Computed values

an isolated pair of neutral Y and Tc atoms, lowest electronic state found by scalar-relativistic r2SCAN -> splitting between the two lowest-energy electron configurations found (R = 1.8 Å) 0.41 eV, splitting between the two lowest-energy electron configurations found (R = 2 Å) 0.09 eV
Sr + Y system (two neutral atoms in free space), lowest electronic state identified by scalar-relativistic r2SCAN -> highest occupied one-electron energy level at an internuclear separation of 0.3 Å -4.11 eV, highest occupied one-electron energy level at an internuclear separation of 0.35 Å -3.80 eV, highest occupied one-electron energy level at an internuclear separation of 0.4 Å -4.11 eV, highest occupied one-electron energy level at an internuclear separation of 0.45 Å -4.70 eV, highest occupied one-electron energy level at an internuclear separation of 0.5 Å -4.79 eV, highest occupied one-electron energy level at an internuclear separation of 0.6 Å -4.15 eV
Ir(111), with a quarter layer of O in fcc hollows (2×2), N atom (bonded to 3 H, and to Ir of the surface) of intact adsorbed NH3, coverage 0.98 per nm² by r2SCAN+rVV10 -> d(N–H) 1.02 Å, N–Ir bond length to the surface 2.13 Å, z coordinate relative to the highest non-hydrogen atom of the slab without adsorbate 0.9 Å
cleavage of hydrogen from surface-bound C<sub>2</sub>H<sub>6</sub>, with C<sub>2</sub>H<sub>5</sub> and H both staying adsorbed, on CoSi<sub>2</sub>(111) terminated by silicon by optB88-vdW//rev-vdW-DF2 (remark: the same calculation in rev-vdW-DF2 missed its lab check) -> forward activation barrier from the adsorbed reactant 1.32 eV, transition-state energy referenced to the vapour-phase reactant 1.06 eV
a 2-atom In cluster on Si(100)-(2×1), with one H on each dimer atom, lowest form found, unreacted with the surface by rev-vdW-DF2 (remark: the same calculation in r2SCAN+rVV10 missed its lab check; rests on an intact structure that is metastable against reacting with the surface; the flat form isn't level) -> binding energy per atom relative to isolated adatoms (positive = bound) 0.23 eV, E_(N−1) + E<sub>1</sub> − E<sub>N</sub> (adsorbed clusters and isolated adatom) 0.46 eV, cohesive energy per atom of the adsorbed cluster, including its bonding to the surface, vs. free atoms (positive = bound) 1.33 eV
Mg + Ru system (two neutral atoms in free space), lowest-energy electronic solution found, interaction potential in units of the bare nucleus–nucleus Coulomb energy by scalar-relativistic r2SCAN (remark: not checked against measurements) -> interatomic screening function at 1.1 Å separation 0.00839, interatomic screening function at 1.2 Å separation 0.00586, interatomic screening function at 1.3 Å separation 0.00414, interatomic screening function at 1.4 Å separation 0.00287, interatomic screening function at 1.5 Å separation 0.00196, interatomic screening function at 1.6 Å separation 0.00131
Mg + Ir system (two neutral atoms in free space), lowest-energy spin-unrestricted solution found by scalar-relativistic ωB97M-V (remark: unlike r2SCAN's) -> net number of unpaired electrons at 0.7 Å 3, net number of unpaired electrons at 2.2 Å 1
Al<sub>0.67</sub>Sc<sub>0.33</sub>N (wurtzite), B content 8.33% of cation sites, (0001) film, +2% epitaxial strain, one Al<sub>28</sub>Sc<sub>16</sub>B<sub>4</sub>N<sub>48</sub> SQS supercell, single-domain state by LDA (remark: not checked against measurements) -> elastic stiffness coefficient c11 (Voigt notation) 289 GPa, elastic stiffness coefficient c12 (Voigt notation) 149 GPa, elastic stiffness coefficient c13 (Voigt notation) 132 GPa, elastic stiffness coefficient c33 (Voigt notation) 141 GPa, elastic stiffness coefficient c44 (Voigt notation) 115 GPa
HF-assisted hydrolysis of the Si–O bond in Si(CH<sub>3</sub>)(OH)<sub>2</sub>-OSiH<sub>3</sub> (a low-k organosilicate cluster model) in aqueous solution, reactants plus 3 explicit H2O, etchant conc. 1 M, direct non-adduct route by LC-ωPBE-D3(BJ)/SMD//B3LYP-D4 (remark: this method missed its lab check) -> activation free energy at 25 °C (largest rise from the reactants or any earlier minimum) 94.3 kJ mol⁻¹, log10 of the pseudo-first-order Eyring rate constant per bond in s⁻¹ at 25 °C and 1 mol/L etchant -3.7
hydroxylated monoclinic HfO2(-111), with 2.3 terminal OH and 2.3 bridging OH per nm², Cl atom (bonded to Si, and to Hf of the surface) of intact adsorbed SiMe3Cl, coverage 0.76 per nm² by PBEsol ΔSCF on r2SCAN+rVV10 geometries (remark: not checked against measurements; at best metastable, as a reacted form is lower) -> Cl 2p3/2 BE shift (ref. Si-bonded Cl in TMCS gas) -0.12 eV
Ir2Al9 in P21/c, r2SCAN structure, axes a < b < c by r²SCAN -> resistivity times electron mean free path (same λ for all states, from the directional mean of the conductivity) 29.7 ×10⁻¹⁶ Ω m²
bare NiSi(010), in the setting Pnma, whose b is the shortest axis, surface Ni atom (bonded to 5 Si, and to Ga of the adsorbate; 0.1 Å below the adsorbate-free surface's top heavy atom) beside intact adsorbed GaEt3, coverage 0.89 per nm² by r2SCAN ΔSCF on r2SCAN+rVV10 geometries (remark: its lab check passed, but had no case like this; the thin slab distorts; the surface is metastable, as it has a lower form; partly dissociated, with a bond stretched by over 18%; at best metastable, as a reacted form is lower) -> E<sub>B</sub>(Ni 2p3/2) − E<sub>B</sub>(substrate Ni 2p3/2) -0.58 eV, initial-state contribution to the substrate-referenced nickel 2p3/2 binding-energy shift -0.59 eV, final-state relaxation term in BE(Ni 2p3/2) − BE(substrate Ni 2p3/2) 0.01 eV